Crystal, Symmetry, Case, Functional, Remark, Result
LiThNSe, R-3m, -, optB88-vdW, -, volume 19.2 Å³/atom
Sc6Sn2SiTe3, "C2/m, monoclinic", under an applied pressure of 2 GPa, r²SCAN, -, lowest optical phonon at the zone centre (negative if imaginary) 75.49 cm⁻¹
Ca3Fe2O5, "Immm, orthorhombic", -, HSE06, doubtful, calculated band gap 0.82 eV
Cs4RbCuO2Te, "P4/mmm, tetragonal", [110]–[001] shear strain: +1.12%, r²SCAN, -, calculated band gap 0.96 eV
YSH, P63/mmc, -, vdW-DF-cx, without LO-TO splitting, highest zone-center phonon 1244 cm-1
LaAlGa2O6, "R-3, rhombohedral", -, PBEsol, -, volume 12.4 Å³/atom
SrCa2Ga, "P4/mmm, tetragonal", -, PBEsol, -, "elastic constant C33 35.50 GPa; elastic constant C44 14.24 GPa; Drude plasma energy (mean over directions) 3.670 eV; Drude plasma energy (in the basal plane) 3.567 eV; Drude plasma energy (along c) 3.866 eV; resistivity times mean free path, ρλ (mean over directions) 16.91 10⁻¹⁶ Ω m²"
ScGa2AlN4, "Cmmm, orthorhombic", (010) plane strained biaxially by +1%, TPSS, -, calculated band gap 0.44 eV
HfTaPd10, "C2/m, monoclinic", -, PET-OMat-S (machine-learned potential), -, lowest optical phonon at the zone centre (negative if imaginary) 71.70 cm⁻¹
InGa3Al2P4As2, Cm, -, PBEsol, -, calculated band gap 0.96 eV
Be2Si2P3Sb, C2, -, RS-DDH, -, calculated smallest direct gap 1.395 eV
Zr2N, I41/amd, -, r2SCAN+SOC, -, volume 16.4 Å³/atom